[rev-vdW-DF2] Y2Se3 in Pnma, orthorhombic, +1% biaxial strain in the (001) plane: theoretical direct band gap = 0.366 eV
[GW (G₀W₀@PBE)] BaPbSn2O6 in Amm2: theoretical direct band gap = 3.090 eV